First-principles data

Compound	Space group	Method	Result
LaRhBe4Si2	P4/mmm	r2SCAN+rVV10	theoretical band-gap energy 0.00 eV
CaGeS2	P2_1/m	r2SCAN	lightest principal electron mass 0.11 mₑ; maximum directional electron effective mass 3.90 mₑ; electron DOS mass 0.75 mₑ; energy separation to the next conduction band at the CBM 1.41 eV; smallest splitting between the lowest and next conduction bands near the conduction band minimum 1.27 eV; abs(Ec↑ − Ec↓) 0.00 eV